First-principles data

| Crystal | Symmetry | Functional | Interband ε2 (3 eV) | Interband ε2 (5 eV) |
|---|---|---|---|---|
| GaNbMn2 | #123 | DFT (r2SCAN) | 21 | 11 |